We ran HSE06 hybrid DFT on a two-dimensional crystal of Sc2Sb6SeSTe10 (remark: doubtful: it includes the strain energy of another functional's geometry) and found that its ΔE_mix vs. isostructural 2D ScSb3SeTe5 and 2D ScSb3STe5 is -0.435 meV per atom.